Simulation summary

| compound | case | method | remark | result |
|---|---|---|---|---|
| amorphous phase of In-Ga-Zn-O with 1:3:2 cation stoichiometry | Zn atom (bonded to 5 O; 3.99 Å from the defect) at an O vacancy (charge 0; the missing O was bonded to 2 Ga and 1 Zn; nearest metals Ga at 1.5 Å, Ga at 1.5 Å, Zn at 2.0 Å, Ga at 2.9 Å and Zn at 3.5 Å) | r2SCAN | such values missed their lab check; a learned potential made the glass | quadrupole coupling C_Q of ⁶⁷Zn 20.5 MHz; field-gradient asymmetry η 0.57 |
| In-Zn-O in the amorphous phase (In:Zn at. ratio 1:3) | Zn atom (neighbours O at 1.87, 1.89 and 1.90 Å; nearest metal Zn at 2.72 Å; 3.52 Å from the defect) at interstitial H (charge +1; as a hydroxyl; nearest metals Zn at 2.3 Å, Zn at 2.5 Å, In at 2.6 Å, In at 2.9 Å and Zn at 2.9 Å) | HSE06 on r2SCAN geometries | such values missed their lab check; a learned potential made the glass; includes a lasting rearrangement of the glass | quadrupole coupling C_Q of ⁶⁷Zn 55.6 MHz; field-gradient asymmetry η 0.24 |
| In-Zn-O in the amorphous phase (In:Zn at. ratio 2:1) | Zn atom (bonded to 4 O; 3.54 Å from the defect) at two interstitial H from a split H2 (charge 0; as one H on metal and a hydroxyl; the metals nearest to either H are Zn at 1.8 Å, In at 2.0 Å, Zn at 2.5 Å, In at 2.6 Å and In at 2.6 Å) | r2SCAN | such values missed their lab check; a learned potential made the glass | quadrupole coupling C_Q of ⁶⁷Zn 17.3 MHz; field-gradient asymmetry η 0.86 |
| In-Zn-O in the amorphous phase (In:Zn at. ratio 1:1) | Zn atom (bonded to 4 O at 1.95 to 1.99 Å), no defects, quench #5 | r2SCAN | such values missed their lab check; a learned potential made the glass | quadrupole coupling C_Q of ⁶⁷Zn 12.2 MHz; field-gradient asymmetry η 0.63 |
| Ga-Zn-O in the amorphous phase (Ga:Zn at. ratio 2:1) | Zn atom (bonded to 5 O; to 6 O without the defect; 3.42 Å from the defect) at an O vacancy (charge 0; the missing O was bonded to 3 Ga; nearest metals Ga at 1.5 Å, Ga at 1.9 Å, Ga at 2.2 Å, Ga at 3.1 Å and Zn at 3.4 Å) | LAK on r2SCAN geometries | such values missed their lab check; a learned potential made the glass; includes a lasting rearrangement of the glass | quadrupole coupling C_Q of ⁶⁷Zn 17.8 MHz |
| amorphous phase of In-Ga-Zn-O with 4:2:3 cation stoichiometry | Zn atom (bonded to 3 O; to 4 O without the defect; 1.94 Å from the defect) at an O vacancy holding one H (charge -1; as H on metal; the missing O was bonded to 1 In, 1 Ga and 2 Zn; nearest metals Ga at 1.7 Å, Zn at 1.9 Å, Zn at 1.9 Å, In at 2.6 Å and Ga at 3.2 Å) | r2SCAN | such values missed their lab check; a learned potential made the glass; metals trap two of the electrons, and in HSE06 such forms are almost never as stable as charge +1 | quadrupole coupling C_Q of ⁶⁷Zn 27.5 MHz; field-gradient asymmetry η 0.36 |
| amorphous InGaZnO4 | Zn atom (bonded to 3 O; to 4 O without the defect; 3.75 Å from the defect) at interstitial H (charge -1; as H on metal; nearest metals In at 1.8 Å, In at 2.2 Å, Zn at 2.4 Å, Ga at 3.1 Å and Ga at 3.3 Å) | r2SCAN | such values missed their lab check; a learned potential made the glass; usually not the lowest form at this charge; includes a lasting rearrangement of the glass | quadrupole coupling C_Q of ⁶⁷Zn 56.0 MHz; field-gradient asymmetry η 0.40 |
| amorphous In-Ga-Zn oxide (In:Ga:Zn = 1:1:2) | Zn atom (bonded to 4 O; to 3 O without the defect; 3.61 Å from the defect) at an O vacancy with one H 3.7 Å away (charge -1; as H on metal; the missing O was bonded to 2 Ga and 1 Zn; the metals nearest to the vacant site are Zn at 1.4 Å, In at 1.9 Å, Zn at 2.3 Å, Ga at 3.0 Å and Zn at 3.3 Å) | r2SCAN | such values missed their lab check; a learned potential made the glass; metals trap two of the electrons, and in HSE06 such forms are almost never as stable as charge +1 | quadrupole coupling C_Q of ⁶⁷Zn 28.4 MHz; field-gradient asymmetry η 0.18 |
| amorphous In-Zn oxide (In:Zn = 1:2) | Zn atom (bonded to 4 O; 3.93 Å from the defect) at an O vacancy with one H 2.9 Å away (charge -1; as H on metal; the missing O was bonded to 1 In and 3 Zn; the metals nearest to the vacant site are Zn at 1.5 Å, Zn at 1.6 Å, Zn at 1.9 Å, In at 2.7 Å and In at 2.9 Å) | LAK on r2SCAN geometries | such values missed their lab check; a learned potential made the glass; metals trap two of the electrons, and in HSE06 such forms are almost never as stable as charge +1 | quadrupole coupling C_Q of ⁶⁷Zn 29.8 MHz |
| amorphous In-Zn oxide (In:Zn = 1:5) | Zn atom (neighbours O at 1.90, 1.99, 2.03 and 2.06 Å; nearest metal Zn at 2.68 Å; 2.35 Å from the defect) at interstitial H (charge +1; as a hydroxyl; nearest metals Zn at 2.3 Å, Zn at 2.4 Å, In at 2.5 Å, In at 2.7 Å and Zn at 2.9 Å) | LAK on r2SCAN geometries | such values missed their lab check; a learned potential made the glass | quadrupole coupling C_Q of ⁶⁷Zn -25.8 MHz; field-gradient asymmetry η 0.49 |
| Ga-Zn-O in the amorphous phase (Ga:Zn at. ratio 1:2) | Zn atom (bonded to 4 O; 3.20 Å from the defect) at interstitial H (charge -1; as a hydroxyl; nearest metals Ga at 2.4 Å, Ga at 2.6 Å, Zn at 2.6 Å, Zn at 2.8 Å and Zn at 3.0 Å) | HSE06 on r2SCAN geometries | such values missed their lab check; a learned potential made the glass; metals trap two of the electrons, and in HSE06 such forms are almost never as stable as charge +1; the sign means little, as η is near 1 | quadrupole coupling C_Q of ⁶⁷Zn 16.7 MHz |
| amorphous phase of In-Ga-Zn-O with 2:1:2 cation stoichiometry | Zn atom (neighbours O at 1.92, 1.95 and 2.08 Å; H at 1.62 Å; nearest metal In at 2.83 Å; 1.62 Å from the defect) at an O vacancy holding one H (charge -1; as H on metal; the missing O was bonded to 3 In and 1 Zn; nearest metals In at 1.8 Å, In at 2.2 Å, Zn at 2.2 Å, In at 2.3 Å and Zn at 3.7 Å) | HSE06 on r2SCAN geometries | such values missed their lab check; a learned potential made the glass; it may ionize in a larger cell; metals trap two of the electrons, and in HSE06 such forms are almost never as stable as charge +1 | quadrupole coupling C_Q of ⁶⁷Zn 28.2 MHz; field-gradient asymmetry η 0.16 |